DFT results

Compound	Symmetry	Case	Method	Remark	Result
the reaction Ni(Cp)* → Ni* + (Cp)* on Ni/Si-terminated NiSi(010) (axes b < a < c)	-	-	harmonic transition-state theory on RPBE//rev-vdW-DF2	-	base-10 logarithm of the forward reaction rate constant in s⁻¹ at 200 °C 4.6; base-10 logarithm of the forward reaction rate constant in s⁻¹ at 300 °C 6.0; base-10 logarithm of the forward reaction rate constant in s⁻¹ at 400 °C 7.0; log10 of the reverse rate constant in s⁻¹ at 300 °C, per site at unit coverages 5.0
zinc-blende GaP	F-43m	O on P's site next to interstitial H, charge +1, spin 1/2, about Cs symmetry, nucleus: O with 1 H at 0.99 Å and 2 Ga at 2.03 to 2.04 Å, part of the defect, 3.17 Å from the atom with the most spin	HSE06	this charge is never the stable one	smallest-magnitude principal value of the ¹⁷O hyperfine tensor -108 MHz; intermediate-magnitude principal value of the ¹⁷O hyperfine tensor -109 MHz; ¹⁷O principal hyperfine coupling constant (largest in magnitude) -143 MHz; core-polarization contribution to the ¹⁷O isotropic hyperfine coupling constant 6.88 MHz
amorphous In-Ga oxide (In:Ga = 2:1)	-	O atom (bonded to 1 In and 2 Ga at 1.84 to 2.13 Å), defect-free, quenched sample 5	r2SCAN	such values missed their lab check; a learned potential made the glass	¹⁷O C_Q 5.79 MHz; EFG asymmetry parameter η 0.51
periclase (magnesium monoxide)	-	scandium-hydrogen pair (Sc_Mg–H_i), charge +1, spin 1/2, about C3v symmetry, nucleus: O with 1 H at 1.74 Å and 6 Mg at 2.09 to 2.19 Å, 1.74 Å from the atom with the most spin	HSE06	this charge is never the stable one	a_iso(¹⁷O) -108 MHz; ¹⁷O dipolar hyperfine coupling T (A∥ = a_iso + 2T) -27.5 MHz; ¹⁷O nuclear quadrupole coupling e²Qq/h -1.76 MHz; EFG asymmetry parameter η 0.00; spin-up minus spin-down electron count in the atom's Voronoi cell 0.166 electrons; s-orbital spin population in the atom's PAW sphere 0.013 electrons
β-Si3N4(0001), bare and reconstructed	-	one impact of a neutral 5 eV Cl atom, target at 0 K, bombarded at normal incidence, line of incidence 1.78 Å from N (0.8 Å below the surface) and 0.46 Å from Si (1.9 Å below), depth zero at the highest host atom, negative on the vacuum side	r²SCAN molecular dynamics	one trajectory, not a mean	depth coordinate of the projectile at time 1.3 fs -2.13 Å; depth coordinate of the projectile at time 12.9 fs -1.50 Å; depth coordinate of the projectile at time 24.1 fs -0.87 Å; depth coordinate of the projectile at time 35.8 fs -0.25 Å; depth coordinate of the projectile at time 47.1 fs 0.15 Å; depth coordinate of the projectile at time 61.1 fs 0.12 Å
surface reaction CH3CH(CH3)OH_ads → CH3C(CH3)OH_ads + H_ads on Ir(111) with 2.9 × 10¹⁴ cm⁻² of preadsorbed CH2CHCH2	-	lateral cell area: 1.03 nm²	harmonic transition-state theory on r²SCAN+rVV10//rev-vdW-DF2	the same calculation in rev-vdW-DF2 missed its lab check on clean surfaces' barriers; the layer rearranges into a higher form than its reference, and a lower one may exist; may be too fast, as any rise to the separated fragments isn't counted	base-10 logarithm of the forward reaction rate constant in s⁻¹ at 200 °C 3.3; base-10 logarithm of the forward reaction rate constant in s⁻¹ at 300 °C 5.0; base-10 logarithm of the forward reaction rate constant in s⁻¹ at 400 °C 6.2; log10(sr) at 300 °C, with sr the reactive sticking coefficient without blocking by the layer -6.0
4H-carborundum	P6_3mc, #186	boron-sulfur pair (BSi–SC), 4H polytype, charge 0, spin 1/2, on the hexagonal site of C and the hexagonal site of Si, about Cs symmetry, nucleus: C with 4 Si at 1.89 Å, 3.57 Å from the atom with the most spin, mean of 2 alike	HSE06	the cell is far too small for this state; sensitive to the k-mesh	smallest-magnitude principal component of the carbon-13 HFC tensor 31.8 MHz; intermediate-magnitude principal value of the ¹³C hyperfine tensor 32.3 MHz; largest-magnitude principal value of the ¹³C hyperfine tensor 32.6 MHz; core polarisation term of the ¹³C isotropic HFCC 1.06 MHz
amorphous InGaO_x (In/Ga = 3/1)	-	O atom (bonded to 2 In and 1 Ga; 3.50 Å from the defect) at interstitial H (charge -1; as a hydroxyl; nearest metals In at 2.6 Å, In at 2.6 Å, In at 3.0 Å, In at 3.0 Å and Ga at 3.2 Å)	r2SCAN	not checked against measurements; a learned potential made the glass; it may ionize in a larger cell; metals trap two of the electrons, and in HSE06 such forms are almost never as stable as charge +1; includes a lasting rearrangement of the glass; without the cell's charged background, about 0.2 eV higher per unit of positive charge; with the core hole its sign may differ	initial-state oxygen 1s core-electron binding energy minus its mean value in the film without defects 0.09 eV; defect-induced initial-state shift in the O 1s binding energy of the same atom 0.03 eV
a-LaAlO3	-	reaction La-O + HBr → La-Br + H-O of one molecule with one La-O bond, one scissile bond of 2.45 Å picked for a low-energy TS, attacked La centre bearing 7 O, departing O bearing 1 Al and 2 La at 96° and 122° to the scissile bond	PBE0-D3(BJ) on r²SCAN+rVV10 geometries	the same calculation in r2SCAN+rVV10 missed its lab check on reaction energies; a learned potential made the glass; other bonds change too; the search is unsure in glasses with a metal; the molecule falls apart with no barrier; the attacked bond doesn't fully break; includes a lasting rearrangement of the glass	energy change on reaction, starting from the free gas and the gas-free glass (negative when favoured) -1.28 eV
gaseous Fe(CO)4(N2)	-	name: tetracarbonyl(dinitrogen)iron	ωB97M-V//ωB97X-D3(BJ)	-	change in cation energy upon geometry optimization from the neutral structure -0.95 eV; anion total energy change from the neutral's equilibrium geometry to its own (a weakly bound complex of fragments) -1.43 eV
rutile germanium(IV) oxide	-	molybdenum substitutional on germanium (MoGe), 0 charge state, total spin 1, close to D2h	r²SCAN on HSE06 geometries	-	total spin population on the Ge atoms 0.08 electrons; total spin population on the Mo atoms 1.54 electrons; total spin population on the O atoms 0.38 electrons
cobalt monosilicide (CoSi)	P2_13, #198	B20 structure, shear strain on (001) in the [110] direction, with all other stresses relaxed	r2SCAN	not checked against measurements; the crystal gives way abruptly	shear strain (engineering) at peak stress 24.5 %
cubic InAl₃As₄	P4̄3m, No. 215	Br replacing As, chemically ordered alloy	HSE06	-	(+2/0) defect level above the top of the valence band 1.50 eV; (+2/0) defect level below the bottom of the conduction band 0.66 eV
Si–H bond oxidation in SiH3-H by aqueous ClO⁻	-	3 more waters included explicitly, 1 mol dm⁻³ etchant, oxidation proceeds stepwise	ωB97M-V/SMD//B3LYP-D4	this method missed its lab check; the change with temperature is unreliable; only the oxidant's O transfer was searched, and its Cl transfer may be much faster	Gibbs free energy barrier at 80 °C (largest rise from the reactants or any preceding minimum) 101.7 kJ/mol; log10 of the Eyring rate constant per bond (s⁻¹) at 80 °C and 1 M etchant -2.2
fluorine diffusion along the (10-11)[1-210] symmetric tilt grain boundary in hexagonal close-packed ruthenium	-	-	r2SCAN	this method missed its lab check	energy of substitutional F relative to the lowest-energy F configuration there 0.00 eV; excess energy of the F_Ru–V_Ru defect complex over the most favorable F state there 0.68 eV; relative stability of the F interstitial (energy above the lowest-energy F state there) 0.69 eV
amorphous Ga-Zn oxide (Ga:Zn = 1:2)	-	random atom, defect-free	HSE06 ΔSCF on r²SCAN geometries	not checked against measurements; a learned potential made the glass	avg. ΔBE(Ga 2p) (14 sites, vs. mean Ga BE of the defect-free film) -0.06 eV; Eb(Ga 2p, lowest of 14 sites) − Eb(Ga 2p, defect-free film mean) -0.61 eV; highest Ga 2p core-level shift among 14 sites, relative to the mean Ga 2p binding energy of the defect-free film 0.48 eV; Ga 2p ΔBE spread (1σ over 14 sites) 0.32 eV; avg. ΔBE(O 1s) (56 sites, vs. mean O BE of the defect-free film) 0.01 eV; Eb(O 1s, lowest of 56 sites) − Eb(O 1s, defect-free film mean) -0.86 eV
m-zirconium(IV) oxide	-	platinum substitutional on zirconium (PtZr), spin magnetic moments of 0 and 1 μB in charge states -2 and -3, respectively	HISS	one charge is never the lowest (negative U); from an extrapolated curve; such barriers missed their lab check, and real ones can be far lower	Marcus-theory energy barrier to electron capture, initial charge -2 0.24 eV
hydroxylated monoclinic HfO2(-111) with 2.3 terminal and 2.3 bridging OH/nm²	-	reaction O-Si(OEt)3* + H2O → O-Si(OH)(OEt)2* + EtOH (co-reactant's ligand exchange; following O-H* + Si(OEt)4 → O-Si(OEt)3* + EtOH; the grafted Si is bonded to two O of the surface), lateral cell area of 1.31 nm²	r²SCAN+rVV10	-	zero-point correction to Ea from the adsorbed state -0.10 eV; ZPE correction to the apparent activation barrier, measured from the separated reactants 0.02 eV; change in the pre-reaction adsorption energy on including ZPE 0.12 eV
monoclinic diarsenic triselenide	P2_1/c, #14	tungsten substitutional on arsenic (WAs), 4e Wyckoff site, 3 Se neighbours, mean distance 2.43 Å	r²SCAN+rVV10	-	minimum W–Se interatomic distance in charge state +3 2.28 Å; W displacement from the ideal lattice site, charge state +3 0.78 Å; minimum W–Se interatomic distance in charge state +2 2.29 Å; W displacement from the ideal lattice site, charge state +2 0.81 Å; minimum W–Se interatomic distance in charge state 0 2.41 Å; W displacement from the ideal lattice site, charge state 0 0.88 Å
LaCl3(10-10) facet	-	reaction La(CH3COO)3* → La vacancy + La(CH3COO)3(g) at a top La atom (originally bonded to 8 Cl), A = 1.96 nm² per surface cell	r²SCAN+rVV10	not checked against measurements	E_des of the etch product 5.18 eV
cubic yttrium sesquioxide	-	germanium-nitrogen pair (GeY–NO), charge 0, on the Y site with 6 O at 2.25 to 2.33 Å, atom: Y with 5 O at 2.17 to 2.41 Å and 1 N at 2.44 Å, 2.4 Å from the defect	HSE06 ΔSCF on r²SCAN geometries	such values missed their lab check, which had only other elements	Y 3d BE shift referenced to the same crystallographic site in the pristine host -0.34 eV; Y 3d core-level binding energy shift relative to the average over Y sites in the perfect crystal -0.37 eV
pristine wurtzite ZnO(10-10)	-	etch step *OH + *OH → *O + H2O(g) (H2O forming from OH and a neighbouring OH; once the site has reacted with 2 HF), 1.34 nm² slab model	HSE06-D3(BJ)//r²SCAN+rVV10	-	calculated thin-slab bandgap (transition state, surface states included) 2.52 eV; calculated electronic gap of the thin product slab (surface states included, no gas-phase products present) 2.51 eV; highest occupied energy level of the slab relative to vacuum after the reaction step and removal of any gaseous product -6.77 eV; E_LUMO − E_vac of the slab (after the step, any gaseous product desorbed) -4.26 eV
Ti(CH3)2Cp2 adsorbed on Si-terminated C54-TiSi2(111) precovered with 8.8 Cl per nm²	-	1.82 nm² cell	RPBE//rev-vdW-DF2	the same calculation in rev-vdW-DF2 missed its lab check on clean surfaces; the surface itself rearranges; the layer rearranges into a lower form than its reference; may include a further rebuilding of the surface; it binds differently on the clean surface	adsorption energy relative to that on the clean surface (positive = destabilized) 0.35 eV
iridium monosilicide (IrSi)	Pnma, #62	aluminum diffusion via vacancies, substitutional on the Si site, paired with a Si vacancy, b < a < c setting, chemical potentials limited by the elemental phases or spontaneous vacancy formation, competing compounds neglected	optB86b-vdW on r²SCAN geometries	the same calculation in r2SCAN missed its lab check; diffusion in real samples may be far faster	activation energy of diffusion with equilibrium vacancies, Ir-rich 3.19 eV; activation energy of diffusion with equilibrium vacancies, Si-rich 4.48 eV
α-cristobalite SiO2(101) with 4.9 single silanols per nm²	-	surface O atom (bonded to Si, and to W of the adsorbate; level with the adsorbate-free surface's top heavy atom) beside the adsorbed product of the step O-WF5* + N2H4 → O-WF4(NHNH2)* + HF (earlier: WF6 binds at O-H and loses F as HF), coverage 0.61 per nm²	HSE06 ΔSCF on r²SCAN+rVV10 geometries	its lab check passed, but had no case like this; the product may have lower forms	O 1s binding energy (referenced to the vacuum level of the adsorbate-free surface, calibrated to one measured line) 537.85 eV; O 1s binding energy shift relative to the substrate peak -0.10 eV
rhodium monosilicide (RhSi)	Pnma, #62	C_i migration, rate-limiting transition state for 3D diffusion, C with 2 Si and 2 Rh neighbors	r2SCAN	-	lower C vibrational frequency ħω normal to the jump path in a rigid host lattice 58 meV; higher vibrational energy ħω of C perpendicular to the migration path (host atoms fixed) 114 meV
N-site-doped InN (P63mc, [Te]/([Te]+[N]) = 6.25%, N_Te = 2.0×10²¹ cm⁻³)	-	periodically repeated neutral dopants, lattice constants fixed at the undoped r2SCAN values, no SOC	LAK on r²SCAN geometries	not checked against measurements	valence band edge shift due to doping (lowest split component) -0.265 eV; spectral weight carried by the lowest component of the split valence band maximum 24 %; energy shift upon doping of the second-lowest component of the split valence band maximum 0.179 eV; spectral weight of the second-lowest sublevel of the split valence band edge 60 %
corundum (aluminum(III) oxide)	-	gallium-zirconium pair (GaAl–ZrAl), charge 0, spin 1/2, about C1 symmetry, nucleus: Zr with 6 O at 2.00 to 2.19 Å, part of the defect and with the most spin	DD-PBE0 on HSE06 geometries	this charge is never the stable one	spin-up minus spin-down electron count in the atom's Voronoi cell 0.707 electrons
first intermediate in the aqueous cleavage of the Si-H bond of SiH2(NH2)-H (a cluster model of hydrogen-rich nitride or polysilazane) by HF	-	3 further explicit waters, etchant at 1 mol/L, associative path; at this point: adduct	B3LYP-D4/C-PCM	-	interatomic distance r(Si-H) for the bond to the departing group 1.482 Å; new Si–F bond length 1.766 Å; new bond–leaving group bond angle 93 degrees
the gas-phase ligand exchange SnCl2 + Si(CH3)3(N(CH3)2) → Sn(N(CH3)2)Cl + SiCl(CH3)3	-	-	transition-state theory with Eckart tunneling on ωB97M-V//ωB97X-D3(BJ)	not checked against measurements	base-10 logarithm of the limiting high-pressure rate constant k∞ in cm³ molecule⁻¹ s⁻¹ at 100 °C -24.4; base-10 logarithm of the limiting high-pressure rate constant k∞ in cm³ molecule⁻¹ s⁻¹ at 200 °C -22.8; base-10 logarithm of the limiting high-pressure rate constant k∞ in cm³ molecule⁻¹ s⁻¹ at 300 °C -21.7; base-10 logarithm of the limiting high-pressure rate constant k∞ in cm³ molecule⁻¹ s⁻¹ at 400 °C -20.9
amorphous HfF4	-	ligand transfer F* + TiCl4 → Cl* + TiFCl3, which hands Cl to a top Hf atom (originally bonded to 6 F), 1.39 nm² cell	transition-state theory on RPBE//r²SCAN+rVV10	r2SCAN+rVV10 missed its lab check on barriers; a higher saddle may lie on the way; a lower path may exist; one site of one small amorphous model; the products lie above the transition state	log10 of the rate per vacant site in s⁻¹ for barrier crossing from the gas phase, 1 Torr and 250 °C -4.6; log10 of the rate per vacant site in s⁻¹ for barrier crossing from the gas phase, 1 Torr and 350 °C -3.9
Ti(NMe2)4 adsorbed on bare GaN(10-10)	-	coverage 1.01 × 10¹⁴ cm⁻², molecular state	r²SCAN+rVV10	not checked against measurements; partly dissociated, with a bond stretched by over 18%	Ead (negative values indicate attraction to the surface) -4.08 eV